At the r2SCAN+rVV10 level, Cs2KAuF6 [#123] shows a calculated density of 5.12 g cm⁻³ and a cohesive energy (E_coh) of 3.52 eV/atom.
According to DFT (r2SCAN), K2AgCuF6 [P21/c] has a calculated density of 4.15 g cm⁻³, a formation energy with respect to competing phases of -26 meV atom⁻¹ and a cohesive energy (E_coh) of 3.62 eV/atom.
At the r2SCAN+rVV10 level, perovskite SrHfS3 [Pnma] shows a calculated density of 5.23 g cm⁻³, a formation energy with respect to competing phases of 12 meV atom⁻¹ and a cohesive energy (E_coh) of 5.68 eV/atom.
According to r2SCAN+U, K2NiO3 [#63] has a calculated density of 2.90 g cm⁻³ and a formation energy with respect to competing phases of 104 meV atom⁻¹.
At the r2SCAN+U level, CaCrO3 [#62] shows a calculated density of 4.44 g cm⁻³.
According to r2SCAN+U+rVV10, potassium tetrachlorochromate(II) [#64] has a calculated density of 2.39 g cm⁻³ and a formation energy with respect to competing phases of 2 meV atom⁻¹.
According to DFT (r2SCAN), Ca2CrOsO6 [#11] has a calculated density of 6.24 g cm⁻³, a formation energy with respect to competing phases of 26 meV atom⁻¹ and a cohesive energy (E_coh) of 5.69 eV/atom.
According to DFT (r2SCAN), AgMo6S8 [#148] has a calculated density of 5.69 g cm⁻³, a formation energy with respect to competing phases of 31 meV atom⁻¹, a cohesive energy (E_coh) of 4.77 eV/atom and a DOS at the Fermi level of 0.53 per eV per atom.